Computed values

We ran r2SCAN with HSE06 band edges on an Y contact to InGaP2 (001) (remark: this method failed a lab check: a barrier's change between two contacts on one III–V crystal; this method failed a lab check: a barrier's change between two nitrides or other such compounds on Si or Ge) and found that its φ_Bn is 0.150 eV and its φ_Bp is 1.58 eV.
We ran r2SCAN+rVV10 with HSE06 band edges on the Co2MnGe (100)/CaS (100) interface (remark: this method failed a lab check: a barrier's change between two metals on one substrate) and found that its φ_Bn is 0.710 eV and its φ_Bp is 2.69 eV.
We ran r2SCAN+rVV10 with HSE06 band edges on MoSSe monolayer (Se side down) on an Os (0001) electrode (remark: this method failed a lab check: a barrier's change between two contacts, against spectra) and found that its φ_Bn is 0.955 eV and its φ_Bp is 0.992 eV.
We ran r2SCAN+rVV10 with HSE06 band edges on the SrHg (110)/cubic C (100) interface, lattice match 2 (remark: this method failed a lab check: a barrier's change between two metals on one substrate) and found that its φ_Bn is 4.17 eV and its φ_Bp is 1.14 eV.
When the HfSiS (001)/rhombohedral GeTe (11-20) interface is calculated with r2SCAN+rVV10 with HSE06 band edges (remark: this method failed a lab check: a barrier's change between two metals on one substrate), the φ_Bn is 0.637 eV.
When the YRh2 (110)/Ba3SiO5 (112) interface is calculated with r2SCAN+rVV10 with HSE06 band edges (remark: this method failed a lab check: a barrier's change between two metals on one substrate), the φ_Bn is 1.37 eV and the φ_Bp is 3.57 eV.
When a Dy contact to CdTe (001) is calculated with r2SCAN with HSE06 band edges (remark: this method failed a lab check: a barrier's change between two contacts on one III–V crystal; this method failed a lab check: a barrier's change between two nitrides or other such compounds on Si or Ge; 4f levels left out), the φ_Bn is -0.149 eV and the φ_Bp is 1.39 eV.
We ran r2SCAN+rVV10 with HSE06 band edges on Fm-3m TiN(100) on P4/nmm CaHI(001) (remark: this method failed a lab check: a barrier's change between two metals on one substrate) and found that its φ_Bn is 0.219 eV and its φ_Bp is 3.69 eV.
When the NiSi (001)/4H SiC (11-20) interface is calculated with r2SCAN+rVV10 with HSE06 band edges (remark: this method failed a lab check: a barrier's change between two metals on one substrate), the φ_Bn is 1.49 eV and the φ_Bp is 1.65 eV.
When the Zr (10-10)/Ag3PS4 (110) interface is calculated with r2SCAN+rVV10 with HSE06 band edges (remark: this method failed a lab check: a barrier's change between two metals on one substrate), the φ_Bn is 1.13 eV and the φ_Bp is 1.16 eV.
When the Ni3Sn4 (001)/BAs (110) interface is calculated with r2SCAN+rVV10 with HSE06 band edges (remark: this method failed a lab check: a barrier's change between two metals on one substrate), the φ_Bn is 1.36 eV and the φ_Bp is 0.394 eV.
We ran r2SCAN+rVV10 with HSE06 band edges on the TiSi2 (010) [Fddd]/Nd2O2Te (103) interface, lattice match 2 (remark: this method failed a lab check: a barrier's change between two metals on one substrate; 4f levels left out) and found that its φ_Bn is 0.834 eV and its φ_Bp is 1.34 eV.
When WSi2N4 monolayer on a Zn (0001) electrode is calculated with r2SCAN+rVV10 with HSE06 band edges (remark: this method failed a lab check: a barrier's change between two contacts, against spectra), the φ_Bn is 0.962 eV and the φ_Bp is 1.73 eV.
We ran r2SCAN+rVV10 with HSE06 band edges on monolayer Sb2Te3 on Al(100) (remark: this method failed a lab check: a barrier's change between two contacts, against spectra) and found that its φ_Bn is -0.165 eV and its φ_Bp is 0.899 eV.
When the Al (110)/LiAlSi (110) interface is calculated with r2SCAN+rVV10 with HSE06 band edges (remark: this method failed a lab check: a barrier's change between two metals on one substrate), the φ_Bn is 0.161 eV and the φ_Bp is 0.303 eV.
We ran r2SCAN+rVV10 with HSE06 band edges on the Cu (111)/LaSeF (0001) interface (remark: this method failed a lab check: a barrier's change between two metals on one substrate) and found that its φ_Bn is 0.00874 eV and its φ_Bp is 2.44 eV.
When the TiW (100) [bcc (100)]/MgV2O6 (001) interface is calculated with r2SCAN+rVV10 with HSE06 band edges (remark: this method failed a lab check: a barrier's change between two metals on one substrate), the φ_Bn is 0.694 eV and the φ_Bp is 3.29 eV.
We ran r2SCAN with HSE06 band edges on a NiSi contact to InAs (001) (remark: this method failed a lab check: a barrier's change between two contacts on one III–V crystal; this method failed a lab check: a barrier's change between two nitrides or other such compounds on Si or Ge) and found that its φ_Bn is -0.348 eV and its φ_Bp is 0.598 eV.
We ran r2SCAN+rVV10 with HSE06 band edges on the Cu (100)/CoAsS (010) interface, lattice match 3 (remark: this method failed a lab check: a barrier's change between two metals on one substrate) and found that its φ_Bn is 0.755 eV and its φ_Bp is 1.03 eV.
We ran r2SCAN+rVV10 with HSE06 band edges on WSSe monolayer (Se side down) on a Zn (0001) electrode (remark: this method failed a lab check: a barrier's change between two contacts, against spectra) and found that its φ_Bn is 0.812 eV and its φ_Bp is 1.12 eV.
When MoS2 monolayer on a Pb (110) electrode is calculated with r2SCAN+rVV10 with HSE06 band edges (remark: this method failed a lab check: a barrier's change between two contacts, against spectra), the φ_Bn is 0.285 eV and the φ_Bp is 1.79 eV.
When Fd-3m ScNi2(100) on P3121 GaPO4(10-12), fit 3 is calculated with r2SCAN+rVV10 with HSE06 band edges (remark: this method failed a lab check: a barrier's change between two metals on one substrate), the φ_Bn is 1.32 eV and the φ_Bp is 5.39 eV.
We ran r2SCAN+rVV10 with HSE06 band edges on the Ti5Te4 (110)/BeTe (110) interface (remark: this method failed a lab check: a barrier's change between two metals on one substrate) and found that its φ_Bn is 0.676 eV and its φ_Bp is 1.71 eV.
We ran r2SCAN+rVV10 with HSE06 band edges on the Nb3B4 (001)/YNiBi (100) interface (remark: this method failed a lab check: a barrier's change between two metals on one substrate) and found that its φ_Bn is 0.0817 eV and its φ_Bp is 0.137 eV.
We ran r2SCAN+rVV10 with HSE06 band edges on the Cr (100)/BeO (10-10) interface (remark: this method failed a lab check: a barrier's change between two metals on one substrate) and found that its φ_Bn is 4.51 eV and its φ_Bp is 5.08 eV.
We ran r2SCAN+rVV10 with HSE06 band edges on In (101) deposited on fluorite-structured CeO2 (111) and found that its φ_Bn is 0.808 eV.
We ran r2SCAN+rVV10 with HSE06 band edges on the Nd (0001)/Ag2SiS3 (10-1) interface (remark: this method failed a lab check: a barrier's change between two metals on one substrate; 4f levels left out) and found that its φ_Bn is 0.654 eV and its φ_Bp is 1.85 eV.
When the VN (100)/RbHoS2 (10-14) interface, lattice match 2 is calculated with r2SCAN+rVV10 with HSE06 band edges (remark: this method failed a lab check: a barrier's change between two metals on one substrate; 4f levels left out), the φ_Bn is 0.987 eV and the φ_Bp is 2.17 eV.
We ran r2SCAN+rVV10 with HSE06 band edges on the Mn2Au (001)/NaCl (110) interface (remark: this method failed a lab check: a barrier's change between two metals on one substrate) and found that its φ_Bn is 2.71 eV and its φ_Bp is 3.98 eV.
When the LiPd (10-10)/Ba2ZnAs2 (010) interface, lattice match 3 is calculated with r2SCAN+rVV10 with HSE06 band edges (remark: this method failed a lab check: a barrier's change between two metals on one substrate), the φ_Bn is 0.376 eV and the φ_Bp is 0.740 eV.
When the Ti2AlN (0001)/Bi2Se3O10 (100) interface is calculated with r2SCAN+rVV10 with HSE06 band edges (remark: this method failed a lab check: a barrier's change between two metals on one substrate), the φ_Bn is 1.69 eV and the φ_Bp is 3.00 eV.
We ran r2SCAN+rVV10 with HSE06 band edges on the Sn (100)/cubic GaN (110) interface (remark: this method failed a lab check: a barrier's change between two metals on one substrate) and found that its φ_Bn is 0.819 eV and its φ_Bp is 2.18 eV.